compound & space group & theory & result \\
\hline
AuSb2S2 & P21/m, No. 11 & r²SCAN+rVV10 & Im ε_inter at ħω = 3 eV 14; Im ε_inter at ħω = 5 eV 8.8 \\
Zn-Al compound Zn12Al17 & I-43m, No. 217 & DFT (r2SCAN) & N(E_F) 0.30 per eV per atom \\
manganese ruthenium iridium germanide (MnRuIrGe) & F-43m, No. 216 & DFT (r2SCAN) & theoretical band gap with SOC 0.00 eV \\
C18H18Br2O10 & P-1, No. 2 & r²SCAN+rVV10 shifted to the HSE06 gap & real part of the refractive index at 589 nm with the electric field 41° off the a axis 1.51; refractive index n at 56° from [010] (λ = 589 nm) 1.86; refractive index n at 38° from [010] (λ = 589 nm) 2.07 \\
Na3TeF & Pm-3m, No. 221 & DFT (r2SCAN) & ΔE_f -1.86 eV atom⁻¹ \\
C10H14Cl2MnN2O2 & P-1 & r²SCAN+rVV10 & effective mass of electrons 8.60 m₀ \\
Sc-Rh-Al compound Sc6RhAl2 & P-62m, No. 189 & DFT (r2SCAN) & real permittivity ε′ at 633 nm -1.8; imaginary permittivity ε″ at 633 nm 13 \\
W-Rh-Zn compound W4Rh5Zn & P4/mmm, No. 123 & DFT (r2SCAN) & zinc electric field gradient (V_zz) 0.46 ×10²¹ V/m²; asymmetry parameter η of the Zn EFG tensor 0.00; abs(C_Q) for Zn 1.36 MHz; highest nuclear quadrupole resonance frequency of zinc 0.408 MHz \\
La3Ge2Cl & Immm, No. 71 & DFT (r2SCAN) & ratio of absorption cross-section to particle volume for a small sphere suspended in water at wavelengths of 400 to 700 nm 15 μm²/μm³; ratio of absorption cross-section to particle volume for a small sphere suspended in water at wavelengths of 700 to 1350 nm 7.7 μm²/μm³ \\
strontium lanthanum niobium oxide (Sr2LaNbO6) & C2/m, No. 12 & hybrid DFT (HSE06) & theoretical band gap E_g 4.66 eV \\
La4MgSi3O13 & P63 & DFT (r2SCAN) & energy above the convex hull 0.0 meV atom⁻¹; cohesive energy per atom 6.75 eV atom⁻¹; ρ 5.23 g/cm^3 \\
thallium lead chloride (Tl3PbCl5) & P41, No. 76 & r²SCAN+rVV10 & C11 32.7 GPa; C12 25.4 GPa; C13 19.6 GPa; C33 39.1 GPa; C44 9.3 GPa; C66 11.3 GPa \\
strontium cobalt scandium oxide (Sr2CoScO6) & C2/m, No. 12 & r²SCAN+U & N(E_F) 0.28 per eV per atom \\
La8P3Se4S & R-3m & r²SCAN+rVV10 & unscreened Drude plasma energy 3.67 eV; minimum principal-axis bare plasma energy ħω_p,min 3.35 eV; lowest plasmon energy 1.70 eV; extent of the optically clear region above the plasmon energy 0.23 eV; percentage of solar radiation absorbed by an opaque slab 54 %; visible transmittance T_vis at a film thickness of 10 nm 79 % \\
MgCo4P8O28 & P1, No. 1 & r²SCAN+U & net magnetic moment μ 0.05 μB/atom \\
yttrium manganese platinum phosphide (Y2MnPt7P3) & I-4m2, No. 119 & DFT (r2SCAN) & density of states at the Fermi level with spin-orbit coupling 0.36 per eV per atom; E_coh (SOC) 5.47 eV atom⁻¹ \\
potassium phosphide (KP7) & Pbcm, No. 57 & r²SCAN+rVV10 & ΔE_f -0.22 eV atom⁻¹ \\
Li-Tm-Ni-Sn compound LiTmNiSn & F-43m, No. 216 & DFT (r2SCAN) & mean net atomic charge of Li from Bader analysis 0.83 e; mean net atomic charge of Tm from Bader analysis 1.36 e; mean net atomic charge of Ni from Bader analysis -1.09 e; mean net atomic charge of Sn from Bader analysis -1.10 e \\
Pd-Cu-Au compound Pd5Cu4Au4 & I4/m, No. 87 & DFT (r2SCAN) & 4d-projected local density of states at the Fermi level per eV per palladium atom 0.48; 3d-projected local density of states at the Fermi level per eV per copper atom 0.16; 5d-projected local density of states at the Fermi level per eV per gold atom 0.088 \\
MnP4O12 & Pbcn, No. 60 & r²SCAN+U & net magnetic moment μ 0.18 μB/atom \\
Ti-Cu-Au compound TiCu2Au3 & P4/mmm, No. 123 & DFT (r2SCAN) & N(E_F) 0.46 per eV per atom \\
titanium tantalum carbide (TiTa5C6) & C2/m, No. 12 & DFT (r2SCAN) & lightness in the CIE L*a*b* color space 72; CIE a* 9; b* 17; C* (CIELAB color) 19 \\
Sc-Ni-Ga compound Sc3Ni4Ga2 & C2/m, No. 12 & DFT (r2SCAN) & cell volume per atom 15.4 Å³/atom \\
Ca-Au-Sn compound Ca2Au2Sn3 & C2/m, No. 12 & DFT (r2SCAN) & ΔE_f -0.56 eV atom⁻¹ \\